Calculated properties

Yb3Ge5 (P-62m)
functional: r²SCAN
position of the reflectivity dip: 660 nm
reflectance at the dip minimum: 48 %